DFT results

Crystal & Symmetry & Functional & Formation energy per atom [eV per atom] \\
\hline
Ni$_{3}$Ga$_{4}$ & C2/m, monoclinic & vdW-DF-C09 & -0.3 \\